Computed values

NdTbGaAlO6 (P-1) was studied in r²SCAN, where its density ρ equals 7.56 g/cm3 and its energy relative to competing phases equals 29 meV atom⁻¹.